| formula | symmetry | system | theory | remark | result |
|---|---|---|---|---|---|
| Al2PSb | P3m1, #156 | on the lattice of Ga2PSb | PBEsol | - | calculated VBM–CBM gap 0.24 eV |
| C2H6Cl5TaTe | Cmc21 | - | r2SCAN+D3(BJ) | - | mh* (harmonic average over directions) 1.798 m_e |
| CuMn2Co3O8 | R-3m | - | PBE+U | - | enthalpy of formation -1.48 eV per atom |
| GePbC2 | P3m1 | - | PET-OMat-S (machine-learned potential) | - | wavenumber of the lowest-lying optical phonon at the Brillouin zone centre (negative if imaginary) -33.47 cm⁻¹ |
| PbHgSe2 (lead mercury selenide) | C2/m, #12 | - | OFR2 | - | near-Fermi-level density of states (DOS, window half-width ≈ 0.2 eV) 0.155 states/eV per atom |
| BeCu2SnSe4 (beryllium copper tin selenide) | Aem2, #39 | - | mTASK | - | near-Fermi-level density of states (DOS, window half-width ≈ 0.4 eV) 0.235 states/eV per atom |
| intermetallic Mo4IrRhCu2 | P4/mmm, #123 | -3% biaxial strain in the (001) plane | GAM | - | near-Fermi-level density of states (DOS, window half-width ≈ 0.2 eV) 1.093 states/eV per atom; total energy per atom referenced to zero strain 32.00 meV atom⁻¹; half-trace of the in-plane stress tensor (compression negative) -12.80 GPa |
| intermetallic RhCo3Ni2Ga6 | I4/mmm, #139 | on the lattice of RhCo3Ni2Al6 | PBEsol | - | near-Fermi-level density of states (DOS, window half-width ≈ 0.4 eV) 0.580 states/eV per atom; electron spin polarization in an energy window around EF -3.11 % |
| LiTaTe2 (lithium tantalum telluride) | P6_3/mmc, #194 | - | PET-MAD-S 1.6 (machine-learned potential) | - | volume per atom 22.7 Å³ per atom |
| Mg2TaN3 (magnesium tantalum nitride) | C2/c, #15 | -1.5% uniaxial strain along [010] | HSE06 | - | lattice parameter a 9.477 Å; b-axis length 6.060 Å; c-axis length 5.696 Å; ρ_calc 6.189 g/cm^3; mean NN distance 2.001 Å; d_min(N–first shell) 1.908 Å |
| NaMgYI6 (sodium magnesium yttrium iodide) | P312, #149 | - | HSE06 | - | calculated VBM–CBM gap 3.97 eV |
| W3MoO12 (tungsten molybdenum oxide) | I4mm, #107 | +1.2% uniaxial strain along [100] | r2SCAN | doubtful | extinction coefficient κ (λ = 589 nm) 0.474 |
| intermetallic TiPd3 | Pmmn, #59 | +3% biaxial strain in the (001) plane, other dimensions held | r2SCAN | - | total energy per atom referenced to zero strain 32.76 meV atom⁻¹; half-trace of the in-plane stress tensor (compression negative) 11.02 GPa |
| intermetallic Mg2ZnAl2 | P2/m, #10 | - | HSEsol+SOC | doubtful | near-Fermi-level density of states (DOS, window half-width ≈ 0.2 eV) 0.298 states/eV per atom |
| Mg2In3MnS8 (magnesium indium manganese sulfide) | R-3m, #166 | - | LDA | doubtful | volume per atom 20.5 Å³ per atom |
| BaYLiS3 (barium yttrium lithium sulfide) | P2_1/m, #11 | - | GW (G0W0@PBE) | - | calculated VBM–CBM gap 3.07 eV |
| ZnLa2C2 (zinc lanthanum carbide) | I4/mmm, #139 | - | r2SCAN | - | near-Fermi-level density of states (DOS, window half-width ≈ 0.2 eV) 0.282 states/eV per atom |
| C12H14N4O2 | P2_1/c, #14 | at 6 GPa | HLE16 | - | calculated VBM–CBM gap 3.14 eV |
| intermetallic Zr6Mo | R-3, #148 | - | PET-OMat-S (machine-learned potential) | without LO-TO splitting | highest-frequency Γ mode without LO–TO splitting 171 cm⁻¹ |
| W2S3Se | R3m, #160 | -3.6% biaxial strain in the (0001) plane | rVV10 | - | volume per atom 18.3 Å³ per atom |
| C6H11AuCl2S3 | P2_12_12_1, #19 | -1% uniaxial strain along [001] | rVV10 | - | electron band mass 1.71 m_e |
| intermetallic CsMg3CdBi3 | Pmm2, #25 | - | PBEsol | without LO-TO splitting | highest-frequency Γ mode without LO–TO splitting 243 cm⁻¹ |
| ZnInAlTe4 | I-4 | - | r2SCAN | - | enthalpy of formation -0.54 eV per atom |
| intermetallic Fe2PtNi9 | Cmmm, #65 | +1.5% uniaxial strain along [001] | PBEsol | - | net spin moment 0.95 μ_B/atom |